First-principles data

- N dangling bond with three Ga back bonds close to the interface of HfO2 on (0001) GaN, 1.2 Å into the GaN from interface 2, the N face, (000-1), of GaN against HfO2, total charge 0, reaction: N• + H2 → N-H + H: LC-ωPBE (remark: one path at one site in one model; not checked against measurements) ΔE of reaction, isolated reactants to isolated products -0.23 eV
- C_2O≡Si• center near the SiO2/3C-SiC(001) interface, 0.8 Å into the 3C-SiC from interface 1, total charge 0, reaction: Si• + H2 → Si-H + H: RPBE (remark: one path at one site in one model; the same calculation in HSE06 missed its lab check) ΔE of reaction, isolated reactants to isolated products 1.46 eV
- Si dangling bond back-bonded to two Si and one O near the HfO2/Si(001) interface, 0.4 Å into the Si from interface 1, the upper (001) face of Si against HfO2, total charge 0, reaction: Si• + H2 → Si-H + H: HISS (remark: one path at one site in one model; an end point may not be fully relaxed; the same calculation in HSE06 missed its lab check) ΔE of reaction, isolated reactants to isolated products 0.85 eV
- Ga dangling bond back-bonded to three As atoms near the HfO2/GaAs(110) interface, 1.0 Å into the GaAs from interface 2, the lower (110) face of GaAs against HfO2, total charge 0, reaction: Ga• + HF → Ga-F + H: HSE06 (remark: one path at one site in one model; not checked against measurements) ΔE of reaction, isolated reactants to isolated products 0.60 eV
- SiO2 on Si0.5Ge0.5(001) strained to Si, Si dangling bond (backed by two Si and one Ge, a model of the Pb1 centre) near the interface, 1.0 Å into the Si0.5Ge0.5 from interface 1, total charge 0, reaction: Si• + HF → Si-F + H: r2SCAN+rVV10 (remark: one path at one site in one model; not checked against measurements) ΔE of reaction, isolated reactants to isolated products 0.43 eV
- N dangling bond with three Ga back bonds close to the interface of Al2O3 on (0001) GaN, 1.1 Å into the GaN from interface 2, the N face, (000-1), of GaN against Al2O3, total charge 0, reaction: N• + H2 → N-H + H: HISS (remark: one path at one site in one model; the dangling bond's spin starts on another atom; not checked against measurements) ΔE of reaction, isolated reactants to isolated products -0.31 eV
- a Si dangling bond (backed by three Si) near the interface of SiO2 on Si(001) (model 3), 0.8 Å into the Si from interface 2, total charge 0, reaction: Si• + HF → Si-F + H: RPBE (remark: one path at one site in one model; not checked against measurements) ΔE of reaction, isolated reactants to isolated products 0.74 eV
- Si3≡Si• dangling bond near the Al2O3/Si(001) interface, 0.9 Å into the Si from interface 1, the upper (001) face of Si against Al2O3, total charge 0, reaction: Si• + HF → Si-F + H: r2SCAN (remark: one path at one site in one model; not checked against measurements) ΔE of reaction, isolated reactants to isolated products 0.60 eV